Calculated properties

| crystal | system | theory | remark | integral adsorption energy per NH$_3$, starting from the uncovered film (negative for exothermic uptake) [eV] |
|---|---|---|---|---|
| isolated slab with 6 metal-atom layers built from bulk P42/nmc ZrO$_2$ in the (110) orientation | NH$_3$ adsorbed on both surfaces at 2 per 26 Å² each, indexed to lattice parameters 3.6, 3.6 and 5.2 Å | LDA on r²SCAN+rVV10 geometries | not checked against measurements; the bare film is only metastable; it may have no barrier to the lower form; only metastable | -1.417 |